Calculated properties

LaCr3O6 (space group Cmcm, no. 63), temperature: 600 / r²SCAN+U (remark: without scattering by spins) / largest eigenvalue of κ_lat (r2SCAN+U, phonon BTE, T = 600 K) 12.57 W/(m K) / directionally averaged isotopically pure lattice thermal conductivity κ_lat at 600 K from the Boltzmann transport equation with r²SCAN+U 9.87 W/(m K) / κph,a (600 K, r2SCAN+U BTE) 10.61 W/(m K) / b-axis κL at 600 K from the phonon BTE with r2SCAN+U 12.57 W/(m K) / c-axis lattice thermal conductivity at 600 K from the Boltzmann transport equation with r2SCAN+U 6.22 W/(m K)